{"formula": "gaseous nBuSH", "case": "name: 1-butanethiol", "xc": "ωB97M-V//ωB97X-D3(BJ)", "remark": "not checked against measurements; spin-contaminated; the ion is at best metastable", "vertical electron detachment energy of the weakly bound anionic fragment complex [eV]": 2.51}
{"formula": "gaseous C2Cl4", "case": "name: tetrachloroethylene", "xc": "ωB97M-V//ωB97X-D3(BJ)", "remark": "not checked against measurements", "anion VDE [eV]": 2.91}
{"formula": "gaseous ReO2H", "case": "name: hydridodioxorhenium", "xc": "PBE0-D3(BJ)//ωB97X-D3(BJ)", "remark": "not checked against measurements", "anion VDE [eV]": 2.50}
{"formula": "gaseous NiCl2(cod)", "case": "name: dichloro(1,5-cyclooctadiene)nickel", "xc": "r2SCAN-D4//ωB97X-D3(BJ)", "remark": "not checked against measurements; the double hybrid and the other functionals disagree", "anion VDE [eV]": 2.51}
{"formula": "gaseous BrF5", "case": "name: bromine pentafluoride", "xc": "ωB97M-V//ωB97X-D3(BJ)", "remark": "not checked against measurements; unsure, as CCSD(T) disagrees", "anion VDE [eV]": 5.78}
{"formula": "gaseous BH(AsH3)", "case": "name: (arsine)hydridoboron", "xc": "B2GP-PLYP-D3(BJ)//ωB97X-D3(BJ)", "remark": "not checked against measurements", "E(neutral) − E(anion) at the rearranged anion geometry [eV]": 0.70}
{"formula": "gaseous TaOBr", "case": "name: bromooxotantalum", "xc": "PBE0-D3(BJ)//ωB97X-D3(BJ)", "remark": "not checked against measurements", "anion VDE [eV]": 1.86}
{"formula": "gaseous Ni(OMe)", "case": "name: methoxonickel", "xc": "PBE0-D3(BJ)//ωB97X-D3(BJ)", "remark": "not checked against measurements; a ground state's spin is unsure; not a one-electron transition, so may not be a spectrum's first strong band", "anion VDE [eV]": 1.24}